Relaxed structures from a DFT study of these cases:
- N on O's site with added H near the interface of amorphous SiO2 on β-Ga2O3(-201)
- N on O's site near the interface of amorphous SiO2 on β-Ga2O3(-201)

They can include metastable forms and reference structures, such as a clean host or a free molecule. Learned potentials proposed many of the starting structures, and made any amorphous part.

A periodic cell (Ga60HNO155Si33, charge +2), relaxed in r2SCAN:
250
Lattice="10.5862 0 0 0.3246 10.5813 0 0 0 27.0751" pbc="T T T"
Ga 4.096 6.821 0.294
Ga 8.001 0.592 0.352
Ga 10.271 2.891 0.61
Ga 1.766 4.758 0.676
O 9.783 1.112 0.836
O 3.513 5.16 0.872
O 5.818 7.166 0.897
O 8.054 9.393 0.876
O 8.983 6.547 1.042
O 2.063 0.335 1.224
O 1.416 3.04 1.155
O 10.775 8.883 1.249
Ga 6.378 8.835 1.269
O 6.953 1.631 1.41
O 3.036 7.992 1.376
O 4.112 2.379 1.474
O 6.296 4.481 1.455
O 5.137 10.104 1.505
O 9.084 3.856 1.569
O 0.843 5.965 1.69
Ga 4.561 4.086 2.207
Ga 9.043 8.441 2.232
Ga 0.16 0.077 2.255
Ga 5.319 1.207 2.309
Ga 7.449 3.239 2.277
Ga 6.583 6.109 2.325
Ga 2.476 2.092 2.408
Ga 1.476 7.544 2.41
Ga 3.522 9.604 2.389
Ga 9.702 5.455 2.516
O 7.203 7.995 2.957
O 9.532 10.041 3.239
O 0.796 1.505 3.334
O 1.712 9.307 3.322
O 5.789 2.874 3.438
O 2.997 3.658 3.439
O 7.964 5.315 3.442
O 5.089 5.67 3.408
O 10.051 7.28 3.401
O 3.488 0.737 3.453
O 6.346 0.111 3.638
O 8.52 2.291 3.664
O 4.52 8.547 3.679
O 10.708 4.391 3.754
O 2.305 6.542 3.8
Ga 8.036 0.595 4.107
Ga 10.229 2.681 4.166
Ga 1.845 4.816 4.218
Ga 4.036 6.876 4.239
Ga 6.194 9.036 4.213
Ga 5.592 3.084 5.224
Ga 1.554 9.415 5.2
Ga 3.411 0.94 5.281
Ga 7.779 5.213 5.271
Ga 9.95 7.303 5.253
O 5.081 1.429 5.886
O 7.269 3.555 5.89
O 9.451 5.654 5.918
O 1.021 7.781 5.877
O 3.21 9.854 5.868
O 0.079 0.031 6.02
O 7.903 0.686 6
O 6.588 6.416 6.002
O 8.747 8.496 5.973
O 2.286 2.133 6.134
O 10.1 2.81 6.062
O 4.463 4.237 6.12
O 1.68 4.915 6.101
O 3.843 7.036 6.101
O 6.017 9.158 6.056
Ga 6.114 0.312 7.019
Ga 8.348 2.426 6.993
Ga 7.221 7.907 7.045
Ga 9.415 10.028 6.988
Ga 0.695 1.557 7.078
Ga 2.893 3.686 7.111
Ga 10.51 4.545 7.091
Ga 5.051 5.82 7.06
Ga 2.08 6.674 7.072
Ga 4.228 8.807 7.107
O 7.629 9.641 8.026
O 9.481 1.209 8.074
O 6.825 1.788 8.112
O 3.271 5.418 8.118
O 0.547 6.067 8.148
O 5.444 7.56 8.087
O 2.682 8.209 8.128
O 4.875 10.37 8.119
O 1.098 3.311 8.157
O 8.948 3.93 8.194
O 6.116 4.79 8.303
O 8.248 6.85 8.312
O 10.389 8.976 8.284
O 1.68 0.522 8.364
O 3.959 2.665 8.464
Ga 5.71 3.08 8.705
Ga 9.956 7.28 8.81
Ga 1.502 9.409 8.846
Ga 3.372 0.965 8.921
Ga 7.802 5.175 8.902
Ga 9.104 1.459 9.892
Ga 5.23 7.649 9.932
Ga 7.486 9.696 9.851
Ga 0.868 3.403 10.005
Ga 3.086 5.5 9.956
H 5.832 1.046 10.248
O 4.807 5.913 10.455
O 6.94 8.079 10.454
O 9.075 10.327 10.455
O 0.189 1.822 10.627
O 6.344 3.105 10.594
O 2.563 3.853 10.607
O 2.009 6.77 10.747
O 9.812 7.344 10.685
O 4.153 8.883 10.71
O 1.285 9.477 10.7
O 5.951 0.234 10.754
O 3.109 1.139 10.771
O 7.629 5.313 10.796
O 10.323 4.593 10.942
N 7.754 2.555 11.036
Ga 7.988 7.05 11.625
Ga 10.173 9.204 11.575
Ga 0.481 6.196 11.685
Ga 1.39 0.663 11.832
Ga 5.785 5.005 11.79
Ga 2.64 8.347 11.758
Ga 8.745 4.105 11.913
Ga 4.584 10.412 11.945
Ga 3.408 2.767 11.995
Ga 6.558 1.922 12.489
O 8.637 8.649 12.485
O 4.781 1.607 12.649
O 10.362 0.115 12.695
O 4.235 4.354 12.712
O 6.359 6.5 12.689
O 2.891 10.007 12.688
O 0.704 7.866 12.819
O 1.858 2.263 12.925
O 1.439 5.128 12.97
O 8.951 5.915 12.973
O 3.634 7.235 12.987
O 5.671 9.396 13.174
O 9.624 2.977 13.288
O 6.884 3.674 13.31
O 7.531 0.681 13.53
Ga 9.301 1.195 13.626
Ga 3.118 5.617 13.568
Ga 7.443 9.441 13.583
Ga 0.774 3.548 13.682
Ga 5.322 7.652 13.738
Si 8.407 6.58 14.44
Si 0.559 7.895 14.455
O 7.356 7.84 14.567
Si 6.967 3.918 14.957
O 1.641 6.857 15.047
O 9.761 7.273 15.03
O 0.871 9.396 14.952
O 7.806 5.279 15.229
O 0.665 4.199 15.386
O 4.772 7.26 15.414
O 9.366 0.574 15.535
O 7.658 2.572 15.576
O 5.484 4.015 15.597
O 3.104 5.12 15.579
Si 1.458 5.484 15.918
Si 0.574 10.45 16.126
O 1.228 1.131 16.327
O 3.226 2.803 16.444
Si 8.121 1.3 16.455
Si 4.129 4.128 16.453
Si 4.834 8.064 16.776
O 3.911 9.425 16.84
O 6.933 0.3 16.867
O 6.379 8.48 17.122
Si 2.153 2.017 17.363
O 0.928 5.898 17.355
O 0.438 9.585 17.449
O 8.962 1.702 17.745
O 4.365 4.635 17.964
O 4.232 7.198 18.019
Si 6.776 9.762 18.011
O 8.114 4.117 18.167
O 3.082 1.096 18.277
O 1.28 2.953 18.347
Si 3.828 10.134 18.315
Si 10.743 6.264 18.745
O 9.122 6.417 18.673
Si 4.836 5.95 18.839
O 6.446 6.091 18.753
O 5.392 10.124 18.825
Si 8.468 2.723 18.902
Si 0.976 9.22 18.954
O 8.02 9.497 19.008
Si 7.88 5.451 19.077
O 2.564 9.472 19.114
O 0.742 7.662 19.25
O 7.082 2.173 19.533
O 0.53 5.07 19.746
Si 0.627 3.459 19.764
O 9.722 2.834 19.9
O 10.546 10.107 19.858
Si 8.997 9.783 20.288
O 4.297 5.952 20.354
O 7.868 4.965 20.614
Si 6.916 1.554 21.041
O 8.061 0.431 21.11
O 1.444 3.064 21.068
O 5.446 0.922 21.231
O 9.109 8.535 21.307
O 3.291 10.319 21.721
Si 7.282 4.358 22.011
Si 4.383 5.619 21.963
O 7.312 2.739 22.058
Si 4.133 0.827 22.176
O 5.722 4.736 22.16
O 3.545 2.31 22.279
Si 2.341 3.358 22.382
O 3.024 4.821 22.358
O 0.887 8.804 22.54
Si 9.828 8.654 22.769
Si 2.161 9.797 22.832
O 4.519 6.905 22.938
O 8.262 4.933 23.145
O 1.189 0.598 23.335
O 9.27 10.01 23.478
O 9.325 7.348 23.583
O 4.632 0.447 23.662
O 1.432 3.127 23.73
O 3.079 9.198 24.015
Si 8.266 6.223 24.123
O 6.732 6.65 24.256
Si 0.89 1.749 24.402
Si 5.216 7.169 24.413
O 9.893 1.62 24.73
Si 4.413 9.895 24.659
O 5.502 8.736 24.777
Si 8.983 0.247 24.871
O 7.659 0.711 25.643
O 8.719 5.783 25.595
O 4.266 6.602 25.579
O 1.611 1.468 25.847
O 9.93 9.707 25.892
O 4.061 10.549 26.101
O 0.244 7.227 26.291
O 1.81 9.389 26.319
Si 2.239 0.199 26.657
O 10.721 4.627 26.697
Si 9.795 6.039 26.744
Si 0.379 8.782 26.667

A periodic cell (Ga60HNO155Si33, charge +2), relaxed in r2SCAN:
250
Lattice="10.5862 0 0 0.3246 10.5813 0 0 0 27.0751" pbc="T T T"
Ga 4.104 6.806 0.294
Ga 8.002 0.581 0.354
Ga 10.272 2.884 0.61
Ga 1.77 4.748 0.68
O 9.782 1.107 0.839
O 3.517 5.15 0.881
O 5.822 7.154 0.904
O 8.057 9.382 0.88
O 8.996 6.547 1.047
O 2.065 0.331 1.224
O 1.415 3.033 1.164
Ga 6.382 8.825 1.275
O 10.783 8.878 1.251
O 6.958 1.617 1.421
O 3.042 7.979 1.377
O 4.112 2.369 1.479
O 6.297 4.472 1.464
O 5.136 10.093 1.501
O 9.085 3.852 1.568
O 0.85 5.956 1.697
Ga 4.562 4.075 2.217
Ga 9.051 8.424 2.229
Ga 0.165 0.067 2.252
Ga 5.316 1.196 2.312
Ga 7.452 3.232 2.279
Ga 6.583 6.1 2.334
Ga 2.477 2.08 2.413
Ga 1.489 7.53 2.416
Ga 3.528 9.59 2.39
Ga 9.709 5.445 2.52
O 7.209 7.984 2.962
O 9.536 10.028 3.236
O 0.798 1.491 3.337
O 1.722 9.29 3.327
O 5.789 2.86 3.445
O 3 3.646 3.446
O 7.971 5.312 3.445
O 5.093 5.657 3.42
O 10.06 7.271 3.411
O 3.489 0.723 3.459
O 6.339 0.093 3.637
O 8.527 2.287 3.659
O 4.524 8.53 3.684
O 10.717 4.382 3.758
O 2.306 6.534 3.821
Ga 8.03 0.589 4.074
Ga 10.237 2.672 4.166
Ga 1.853 4.802 4.236
Ga 6.196 9.018 4.223
Ga 4.042 6.861 4.257
Ga 5.592 3.074 5.233
Ga 1.581 9.386 5.203
Ga 3.419 0.924 5.291
Ga 7.784 5.21 5.275
Ga 9.965 7.276 5.262
O 5.091 1.412 5.893
O 7.278 3.546 5.872
O 9.462 5.629 5.925
O 1.019 7.775 5.915
O 3.231 9.833 5.88
O 0.108 0.004 6.027
O 7.915 0.668 5.97
O 6.595 6.404 6.019
O 8.764 8.466 6.003
O 2.297 2.122 6.142
O 10.114 2.797 6.061
O 4.46 4.225 6.125
O 1.689 4.901 6.119
O 3.85 7.015 6.118
O 6.029 9.136 6.066
Ga 9.418 10.023 6.922
Ga 6.124 0.296 7.024
Ga 8.356 2.419 6.958
Ga 0.719 1.542 7.089
Ga 2.911 3.665 7.143
Ga 10.52 4.528 7.107
Ga 5.067 5.787 7.086
Ga 2.097 6.645 7.086
Ga 7.222 7.888 7.082
Ga 4.244 8.782 7.124
O 9.505 1.19 8.039
O 7.621 9.635 8.046
O 6.87 1.773 8.085
O 3.279 5.399 8.149
O 5.442 7.521 8.104
O 2.681 8.189 8.133
O 4.903 10.336 8.145
O 1.109 3.304 8.175
O 8.96 3.891 8.22
O 0.55 6.069 8.156
O 6.131 4.732 8.308
O 8.266 6.807 8.31
O 1.717 0.502 8.366
O 10.345 9.026 8.379
O 3.984 2.636 8.479
Ga 5.739 3.012 8.762
Ga 9.954 7.257 8.836
Ga 7.801 5.142 8.936
Ga 1.541 9.4 8.862
Ga 3.414 0.941 8.966
H 9.611 9.828 9.443
Ga 9.09 1.59 9.811
Ga 7.287 9.784 9.865
Ga 0.871 3.41 10.035
Ga 3.108 5.478 9.996
Ga 5.241 7.585 9.963
O 9.129 10.271 10.233
O 6.953 8.072 10.389
O 4.835 5.854 10.497
O 0.172 1.815 10.595
O 6.409 3.111 10.591
O 2.565 3.84 10.637
O 9.829 7.354 10.704
O 4.165 8.854 10.7
O 1.268 9.461 10.707
O 3.074 1.129 10.788
O 7.646 5.33 10.817
O 2.015 6.754 10.778
O 5.951 0.282 10.887
N 7.827 2.566 10.989
O 10.311 4.586 10.973
Ga 7.968 7.08 11.622
Ga 0.471 6.177 11.708
Ga 10.219 9.145 11.681
Ga 1.386 0.667 11.832
Ga 2.667 8.34 11.757
Ga 5.814 4.982 11.904
Ga 4.595 10.423 11.938
Ga 3.403 2.771 12.047
Ga 8.698 4.118 11.981
Ga 6.486 1.645 12.113
O 8.573 8.732 12.41
O 10.315 0.148 12.657
O 4.751 1.641 12.695
O 6.341 6.573 12.672
O 2.883 9.998 12.675
O 4.211 4.373 12.759
O 1.827 2.264 12.935
O 0.675 7.876 12.856
O 1.424 5.141 13.006
O 8.96 5.988 12.986
O 3.615 7.252 13.019
O 6.932 3.808 13.209
O 5.624 9.423 13.248
O 9.621 3.003 13.313
O 7.497 0.705 13.452
Ga 9.245 1.232 13.6
Ga 3.106 5.632 13.596
Ga 7.408 9.475 13.586
Ga 0.768 3.555 13.714
Ga 5.304 7.675 13.761
Si 8.415 6.616 14.462
Si 0.558 7.918 14.497
O 7.378 7.882 14.57
Si 6.968 3.957 14.868
O 0.863 9.435 14.949
O 1.643 6.883 15.078
O 9.763 7.302 15.077
O 7.808 5.308 15.227
O 0.67 4.214 15.416
O 4.791 7.244 15.438
O 9.341 0.6 15.506
O 7.644 2.599 15.498
O 5.483 4.042 15.518
O 3.103 5.145 15.589
Si 1.462 5.502 15.941
Si 0.554 10.499 16.114
O 1.207 1.183 16.304
Si 8.096 1.348 16.413
O 3.245 2.824 16.424
Si 4.157 4.146 16.421
O 6.919 0.342 16.85
Si 4.838 8.072 16.786
O 3.903 9.426 16.833
O 6.379 8.509 17.12
Si 2.154 2.054 17.337
O 0.935 5.918 17.376
O 0.432 9.636 17.443
O 8.949 1.758 17.693
O 4.42 4.648 17.931
O 4.236 7.213 18.035
Si 6.771 9.802 17.996
O 3.068 1.114 18.245
O 8.098 4.151 18.172
O 1.301 2.998 18.333
Si 3.82 10.156 18.297
O 9.129 6.439 18.692
Si 4.848 5.959 18.838
O 6.455 6.134 18.782
Si 10.748 6.29 18.762
O 5.385 10.16 18.808
Si 8.469 2.749 18.881
Si 0.97 9.257 18.946
O 8.016 9.535 18.995
Si 7.883 5.477 19.092
O 2.559 9.503 19.107
O 0.74 7.698 19.246
O 7.097 2.177 19.523
Si 0.638 3.482 19.753
O 0.539 5.095 19.764
O 9.734 2.85 19.868
O 10.537 10.136 19.855
O 4.291 5.931 20.349
Si 8.989 9.8 20.282
O 7.876 4.979 20.626
Si 6.913 1.566 21.032
O 8.044 0.432 21.122
O 1.452 3.067 21.056
O 5.432 0.954 21.212
O 9.108 8.544 21.294
O 3.286 10.329 21.717
Si 7.283 4.364 22.015
Si 4.381 5.615 21.962
O 7.314 2.745 22.051
Si 4.132 0.832 22.172
O 5.722 4.738 22.165
O 3.533 2.306 22.314
Si 2.331 3.36 22.384
O 3.021 4.82 22.363
O 0.886 8.809 22.53
Si 9.827 8.655 22.757
Si 2.159 9.802 22.826
O 4.517 6.903 22.938
O 8.26 4.927 23.158
O 1.184 0.597 23.341
O 9.267 10.004 23.478
O 4.656 0.423 23.643
O 9.328 7.345 23.568
O 1.408 3.131 23.724
O 3.078 9.2 24.008
Si 8.269 6.226 24.122
O 6.736 6.659 24.253
Si 0.877 1.752 24.402
Si 5.214 7.161 24.415
O 9.881 1.617 24.73
Si 4.413 9.895 24.653
O 5.488 8.726 24.802
Si 8.979 0.239 24.871
O 7.654 0.696 25.647
O 8.724 5.797 25.598
O 4.272 6.577 25.58
O 1.595 1.476 25.852
O 9.934 9.701 25.893
O 4.057 10.572 26.085
O 0.258 7.224 26.295
O 1.817 9.392 26.319
Si 2.237 0.208 26.653
O 10.724 4.624 26.699
Si 9.804 6.039 26.745
Si 0.388 8.78 26.667

A periodic cell (Ga60HNO155Si33, charge +2), relaxed in r2SCAN:
250
Lattice="10.5862 0 0 0.3246 10.5813 0 0 0 27.0751" pbc="T T T"
Ga 8.003 0.577 0.346
Ga 4.103 6.805 0.289
Ga 10.271 2.881 0.603
Ga 1.77 4.744 0.675
O 9.782 1.104 0.835
O 3.518 5.147 0.873
O 5.821 7.152 0.9
O 8.056 9.379 0.875
O 8.998 6.546 1.044
O 2.064 0.325 1.221
O 1.414 3.028 1.158
O 10.783 8.874 1.248
Ga 6.381 8.823 1.27
O 6.958 1.613 1.414
O 3.041 7.973 1.378
O 4.11 2.365 1.471
O 6.295 4.47 1.456
O 5.133 10.088 1.496
O 9.082 3.853 1.555
O 0.853 5.949 1.697
Ga 0.163 0.063 2.248
Ga 4.562 4.07 2.21
Ga 9.051 8.42 2.223
Ga 5.314 1.192 2.303
Ga 7.451 3.23 2.267
Ga 6.584 6.097 2.328
Ga 2.475 2.075 2.408
Ga 1.486 7.525 2.414
Ga 3.526 9.586 2.388
Ga 9.709 5.44 2.515
O 7.21 7.981 2.958
O 9.533 10.026 3.231
O 0.798 1.484 3.335
O 1.719 9.284 3.327
O 5.788 2.855 3.436
O 2.999 3.642 3.438
O 7.972 5.311 3.439
O 5.093 5.652 3.413
O 10.063 7.27 3.408
O 3.486 0.718 3.454
O 6.333 0.089 3.624
O 8.529 2.289 3.643
O 4.523 8.526 3.681
O 10.716 4.375 3.752
O 2.302 6.532 3.825
Ga 8.022 0.595 4.052
Ga 10.236 2.666 4.163
Ga 1.852 4.796 4.228
Ga 4.042 6.854 4.25
Ga 6.196 9.015 4.217
Ga 5.595 3.065 5.228
Ga 1.582 9.376 5.203
Ga 3.418 0.917 5.286
Ga 7.788 5.206 5.269
Ga 9.972 7.271 5.258
O 7.904 0.68 5.947
O 5.09 1.403 5.882
O 7.281 3.542 5.861
O 9.469 5.625 5.913
O 1.017 7.773 5.931
O 3.233 9.823 5.873
O 6.603 6.401 6.019
O 8.781 8.462 6.016
O 0.432 10.567 6.039
O 2.296 2.11 6.143
O 10.115 2.784 6.057
O 4.462 4.218 6.118
O 1.692 4.889 6.112
O 3.857 7.006 6.112
O 6.037 9.131 6.06
Ga 9.386 10.054 6.888
Ga 6.117 0.293 7.028
Ga 8.354 2.426 6.97
Ga 0.717 1.532 7.095
Ga 2.916 3.653 7.139
Ga 10.522 4.514 7.095
Ga 5.074 5.777 7.083
Ga 2.11 6.628 7.074
Ga 7.228 7.886 7.086
Ga 4.255 8.773 7.112
O 9.503 1.172 8.035
O 7.637 9.633 8.038
O 6.865 1.769 8.065
O 3.283 5.388 8.145
O 0.562 6.057 8.144
O 5.45 7.516 8.101
O 2.689 8.172 8.122
O 4.895 10.33 8.128
O 1.107 3.291 8.172
O 8.961 3.905 8.191
O 6.131 4.722 8.304
O 8.272 6.795 8.307
O 1.726 0.49 8.367
O 10.347 9.023 8.433
O 3.989 2.631 8.473
Ga 5.744 3.001 8.765
Ga 7.797 5.129 8.935
Ga 9.957 7.19 8.863
Ga 1.615 9.389 8.901
Ga 3.426 0.939 8.966
H 9.834 9.562 9.203
Ga 9.122 1.469 9.849
Ga 7.369 9.761 9.888
Ga 0.874 3.392 10.037
Ga 3.115 5.465 9.998
Ga 5.252 7.581 9.964
O 9.163 10.217 10.257
O 6.968 8.052 10.388
O 4.844 5.844 10.493
O 0.202 1.787 10.6
O 6.425 3.087 10.58
O 2.573 3.822 10.632
O 9.831 7.335 10.706
O 4.153 8.837 10.691
O 1.284 9.443 10.715
O 3.087 1.113 10.786
O 7.652 5.31 10.815
O 2.015 6.738 10.774
O 5.96 0.249 10.865
N 7.847 2.533 10.981
O 10.317 4.573 10.967
Ga 7.97 7.059 11.631
Ga 10.19 9.173 11.648
Ga 0.473 6.168 11.721
Ga 2.661 8.323 11.774
Ga 1.401 0.657 11.851
Ga 5.822 4.966 11.904
Ga 4.608 10.401 11.924
Ga 3.418 2.754 12.043
Ga 8.705 4.09 11.971
Ga 6.501 1.606 12.087
O 8.586 8.695 12.436
O 10.331 0.136 12.669
O 4.769 1.622 12.681
O 6.346 6.556 12.673
O 2.899 9.986 12.68
O 4.219 4.357 12.755
O 0.686 7.872 12.844
O 1.846 2.253 12.942
O 1.432 5.124 13.004
O 8.971 5.969 12.985
O 3.625 7.233 13.017
O 6.945 3.803 13.203
O 5.634 9.403 13.239
O 9.632 2.986 13.31
O 7.504 0.683 13.448
Ga 9.249 1.217 13.601
Ga 3.113 5.614 13.594
Ga 7.415 9.454 13.593
Ga 0.776 3.539 13.716
Ga 5.311 7.66 13.764
Si 8.424 6.602 14.46
Si 0.565 7.912 14.485
O 7.376 7.861 14.579
Si 6.977 3.946 14.861
O 0.874 9.425 14.949
O 1.647 6.873 15.069
O 9.771 7.297 15.069
O 7.82 5.293 15.228
O 0.676 4.205 15.416
O 4.789 7.239 15.439
O 9.345 0.587 15.507
O 7.649 2.586 15.49
O 5.49 4.034 15.512
O 3.108 5.135 15.585
Si 1.467 5.496 15.935
Si 0.561 10.49 16.111
O 1.211 1.177 16.301
Si 8.099 1.338 16.409
O 3.253 2.814 16.425
Si 4.165 4.138 16.416
O 6.921 0.334 16.848
Si 4.838 8.068 16.786
O 3.905 9.422 16.834
O 6.379 8.504 17.122
Si 2.157 2.048 17.334
O 0.94 5.914 17.371
O 0.439 9.631 17.442
O 8.949 1.752 17.691
O 4.428 4.643 17.926
O 4.236 7.208 18.035
Si 6.772 9.797 17.996
O 3.065 1.108 18.249
O 8.095 4.144 18.168
O 1.303 2.993 18.329
Si 3.822 10.151 18.299
O 9.131 6.432 18.685
Si 4.851 5.953 18.834
O 6.458 6.132 18.781
Si 10.751 6.285 18.755
O 5.387 10.158 18.808
Si 8.468 2.743 18.877
Si 0.975 9.25 18.945
O 8.018 9.533 18.995
Si 7.885 5.472 19.087
O 2.564 9.494 19.11
O 0.74 7.692 19.244
O 7.097 2.171 19.522
Si 0.637 3.478 19.748
O 0.54 5.09 19.758
O 9.733 2.846 19.863
O 10.543 10.13 19.854
O 4.293 5.923 20.345
Si 8.995 9.797 20.279
O 7.879 4.975 20.622
Si 6.92 1.56 21.032
O 8.056 0.431 21.12
O 1.445 3.066 21.055
O 5.444 0.937 21.218
O 9.111 8.54 21.292
O 3.293 10.318 21.715
Si 7.287 4.359 22.011
Si 4.384 5.609 21.957
O 7.317 2.741 22.05
Si 4.136 0.827 22.168
O 5.726 4.734 22.162
O 3.538 2.304 22.285
Si 2.336 3.355 22.375
O 3.024 4.816 22.359
O 0.89 8.801 22.528
Si 9.831 8.649 22.754
Si 2.163 9.794 22.822
O 4.52 6.899 22.932
O 8.264 4.924 23.154
O 1.188 0.591 23.333
O 9.275 10 23.475
O 4.643 0.436 23.649
O 9.33 7.342 23.567
O 1.422 3.123 23.721
O 3.08 9.196 24.008
Si 8.27 6.222 24.118
O 6.737 6.652 24.25
Si 0.887 1.744 24.397
Si 5.217 7.162 24.407
O 9.891 1.612 24.729
Si 4.414 9.892 24.65
O 5.497 8.728 24.781
Si 8.985 0.236 24.866
O 7.659 0.696 25.639
O 8.724 5.792 25.595
O 4.273 6.586 25.575
O 1.606 1.465 25.845
O 9.935 9.698 25.892
O 4.062 10.555 26.09
O 0.259 7.22 26.292
O 1.819 9.384 26.317
Si 2.242 0.198 26.651
O 10.727 4.622 26.695
Si 9.804 6.036 26.74
Si 0.388 8.776 26.664
